HSE06 predicts that oxygen interstitial (O_i) in a-InGaZnO₄ quenched at a rate of 3 K/ps (at a site where it rests at charge 0 as a peroxide ion, with O bonded to Ga at 1.89 Å, Zn at 2.01 Å, Ga at 2.27 Å, and O bonded to Ga at 1.96 Å, Zn at 2.26 Å, Fermi level at the conduction band minimum, against ½O2) (remark: a learned potential made the glass; not checked against measurements, and a related check on crystals missed; a single hole may be bound too weakly; one site in one model) has a defect formation energy, q = -1 of 0.21 eV.
HISS predicts that O interstitial in amorphous In-Ga-O (In:Ga = 1:2) (Fermi level at the CBM, chemical potential set by ½O₂, site forming a peroxide-type O–O dimer in the 0 charge state, with Ga neighbors at 1.88 and 2.12 Å from one atom and 2.00 and 2.01 Å from the other) (remark: a learned potential made the glass; not checked against measurements, and a related check on crystals missed; one site in one model) has a defect formation energy, q = 0 of 1.06 eV.
rev-vdW-DF2 predicts that BH₂ adsorbed on Rh(111) already carrying 6.0 Cl adatoms per square nanometre (1.01 nm² of surface per periodic cell) (remark: this method missed its lab check on clean surfaces) has a formation energy relative to BH₃(g) and H₂(g) of -2.01 eV and a change in adsorption energy relative to the clean surface (positive = weaker binding) of 0.28 eV.
rev-vdW-DF2 gives acac adsorbed on Ru(10-15) (acac: acetylacetonate) (remark: this method missed its lab check) a formation energy taking CH₄(g), H₂O(g) and H₂(g) as reference states of 2.91 eV.
RPBE//rev-vdW-DF2 gives atomic N adsorbed on Ir(111) precovered with 7.8 NH per nm² (1.03 nm² cell) (remark: the same calculation in rev-vdW-DF2 missed its lab check on clean surfaces) a formation energy relative to NH₃(g) and H₂(g) of 1.88 eV and a change in adsorption energy relative to the clean surface (positive = weaker binding) of 0.97 eV.
DD-PBE0 predicts that O interstitial in amorphous Ga-Zn-O (Ga:Zn = 1:2) (site whose relaxed geometry at charge 0 is a peroxide anion, neighbors Zn at 1.92 and 2.08 Å for one O, Ga at 1.88 Å and Zn at 2.03 Å for its partner, EF at the bottom of the conduction band, ½O₂ as reference) (remark: a learned potential made the glass; not checked against measurements, and a related check on crystals missed; one site in one model) has a defect formation energy, q = 0 of 0.89 eV.
RPBE//rev-vdW-DF2 predicts that CH₃NCH on the Co/Si-terminated (110) surface of CoSi₂ (remark: the same calculation in rev-vdW-DF2 missed its lab check) has a formation energy taking CH₄(g), NH₃(g) and H₂(g) as reference states of 2.59 eV.
r²SCAN+rVV10//rev-vdW-DF2 gives SiClN(C(CH3)(NCH3))(CH3) adsorbed on Si-terminated MnP-type RhSi(011) (axes b < a < c) (remark: the same calculation in rev-vdW-DF2 missed its lab check) a formation energy, gas references CH₄, NH₃, SiH₄, HCl and H₂ of 0.93 eV.
HISS gives amorphous In-Ga-O (In:Ga = 1:1) containing one interstitial O₂ molecule (site next to a void, relaxing at q = 0 to triplet O₂ with no O–metal bonds, Fermi level at the CBM, referenced to gas-phase O₂) (remark: a learned potential made the glass; not checked against measurements, and a related check on crystals missed; without dispersion; one site in one model) a defect formation energy, q = 0 of 1.63 eV, a defect formation energy, q = -1 of 0.21 eV and a defect formation energy, q = -2 of -0.84 eV.
RPBE//rev-vdW-DF2 predicts that CH₃CH(C)CH₃ on the Al/Co-terminated (110) surface of CoAl (remark: the same calculation in rev-vdW-DF2 missed its lab check) has a formation energy relative to CH₄(g) and H₂(g) of 3.45 eV.
HSE06 predicts that one N atom replacing one O atom in amorphous In-Zn oxide (In:Zn atomic ratio 2:1) (O site initially coordinated by four In (2.07, 2.15, 2.23, 2.52 Å), Fermi level at the CBM, chemical potentials from ½N₂ and ½O₂) (remark: a learned potential made the glass; not checked against measurements, and a related check on crystals missed; a single hole may be bound too weakly; one site in one model) has a defect formation energy, q = 0 of 4.65 eV.
r²SCAN+rVV10//rev-vdW-DF2 gives acac adsorbed on Si-terminated NiSi2(111) (acac: acetylacetonate) (remark: the same calculation in rev-vdW-DF2 missed its lab check) a formation energy taking CH₄(g), H₂O(g) and H₂(g) as reference states of 4.54 eV.
r²SCAN predicts that interstitial hydrogen near the Si(001)/SiO₂ interface (model 3) (8.3 Å into the Si from interface 1, bonded to 2 Si at charge +1, bonded to 1 Si at charge -1, Fermi level at the VBM of Si, against H2 molecules) (remark: one site in one model; not checked against measurements) has a formation energy (q = +1) of 1.07 eV, a formation energy (q = 0) of 1.64 eV and a formation energy (q = -1) of 2.15 eV.
HISS predicts that N on O's site in amorphous In-Zn oxide (In:Zn = 1:2) (at an O site originally bonded to Zn at 1.92 Å, Zn at 1.99 Å, Zn at 2.08 Å, In at 2.10 Å, Fermi level at the conduction band minimum, against ½N2 and ½O2) (remark: a learned potential made the glass; not checked against measurements, and a related check on crystals missed; one site in one model) has a defect formation energy, q = +1 of 5.18 eV and a defect formation energy, q = -1 of 3.64 eV.
optB88-vdW//rev-vdW-DF2 gives the SiC/Mo(321) adsorption system (remark: the same calculation in rev-vdW-DF2 missed its lab check) a formation energy taking CH₄(g), SiH₄(g) and H₂(g) as reference states of -0.60 eV.
rev-vdW-DF2 predicts that CHC(C)O adsorbed on Cu(111) (remark: this method missed its lab check) has a formation energy taking CH₄(g), H₂O(g) and H₂(g) as reference states of 6.98 eV.